With GGA-PBEsol, we obtain for In2AlN3 (P-3m1, trigonal) (ε_biax = -1.6% in the (0001) plane) a mean atomic volume of 11 Å^3/atom.
With r²SCAN, we obtain for Ti2Al3Ag3 (Pm, monoclinic) (remark: doubtful: the cells may differ in a second way, such as a distortion that only some of them made, so their differences needn't come from the stated change) a mean density of states in a window of roughly ±0.4 eV centred on EF of 0.528 states/eV per atom and a highest Γ-point phonon frequency of the simulation cell of 335.8 cm^-1.
With ωB97X, we obtain for La2Tl2SSe3 (P3m1, trigonal) a theoretical smallest direct gap of 7.160 eV.
Calculations on BaLa (Cmmm, orthorhombic) with GGA-PBEsol yield a formation energy of 0.2 eV per atom.
Calculations on Ti5TaIr2 (P-4m2, tetragonal) with AM05 yield a mean density of states in a window of roughly ±0.2 eV centred on EF of 1.218 states/eV per atom.
With vdW-DF3-opt1, we obtain for ordered Sn0.4Ge0.3Si0.3 (R3m, rhombohedral) a mean density of states in a window of roughly ±0.4 eV centred on EF of 0.148 states/eV per atom.
With GGA-PBEsol, we obtain for ordered Rb0.6Na0.4I (Immm, orthorhombic) a formation energy of -1.5 eV per atom.
With M06-SX, we obtain for Sr2Bi2O7 (Imma, orthorhombic) (-2.4% uniaxial strain parallel to [001]) a theoretical smallest direct gap of 2.446 eV.
With GGA-PBEsol, we obtain for chalcopyrite beryllium silicon nitride a frequency of the lowest Γ-point optical mode (negative values denote imaginary frequencies) of 433.4 cm^-1, a κl,avg (300 K) of 183.4 W/(m K), a κ_lat ⊥ c at 300 K of 172.1 W/(m K), a c-axis phonon thermal conductivity κph at T = 300 K of 206.0 W/(m K) and an isotropic average of the lattice thermal conductivity tensor at 300 K in the absence of isotopic disorder of 192.2 W/(m K).
Calculations on Mo2GaC MAX phase (P63/mmc) (+2% biaxial strain in the (0001) plane, other dimensions held) with r²SCAN yield a mean NN distance of 2.296 angstrom, a minimum first-shell coordination distance d_min of Ga of 2.789 angstrom and a maximum distance from Ga to its first-shell neighbors of 3.116 angstrom.
With HSE, we obtain for Zn3SeC3 (P-6m2, hexagonal) (remark: without LO-TO splitting) an ω_max(Γ) of 1535 cm^-1.
With r²SCAN, we obtain for MoPt3 (I4/mmm, tetragonal) (remark: without LO-TO splitting) an ω_max(Γ) of 181 cm^-1.